monoclinic ReMoVSe5Te (Cm), +1.8% shear, axes [010] and [100]; rev-vdW-DF2; energy relative to the unstrained structure: 0.568 meV per atom; shear component of the stress tensor: 0.482 GPa
tetragonal Cs2FeF5 (P4/mmm); PBEsol; E_form: -2.54 eV per atom
rhombohedral Sc2InN (R-3m); AM05; mean density of states in a window of roughly ±0.2 eV centred on E_F: 0.528 states/eV per atom; mean carrier speed at the Fermi energy: 4.429 10⁵ m/s
trigonal Pt3Zn2Sn (P-3m1); HSE06; calculated band gap E_g: 0.00 eV
tetragonal NaAlTe2 (I-42d); PBEsol; elastic stiffness coefficient c44: 10.86 GPa
monoclinic TeSe3O8 (C2); PBEsol; unit-cell parameter a: 6.983 angstrom; unit-cell edge length b: 6.822 angstrom; unit cell dimension c: 7.050 angstrom; density ρ: 4.873 g/cm³; average distance from each atom to its closest neighbor: 1.754 angstrom; cell angle beta (conventional cell): 91.86 °
Ru3AgCu2 (P3m1); MACE-MPA-0 (machine-learned potential); minimum optical phonon frequency ω_min at the Γ point (imaginary modes negative): 47.79 cm⁻¹
Sc2GeO5 (C2/c), +1% uniaxial strain along [010]; PBEsol; electron effective mass: 0.79 m_e
monoclinic Ti3Co2PtSi3 (Cm), +3% [001] uniaxial strain; PBEsol; calculated band gap E_g: 0.00 eV
cubic MoP2 (Pa-3); optB86b-vdW (remark: doubtful: it includes the strain energy of another functional's geometry); E_form: 0.23 eV per atom
orthorhombic V2IrRh (Cmmm); LDA; mean density of states in a window of roughly ±0.2 eV centred on E_F: 0.728 states/eV per atom
cubic Co5NiS8 (F-43m); MACE-MPA-0 (machine-learned potential); V/N: 14.5 Å³/atom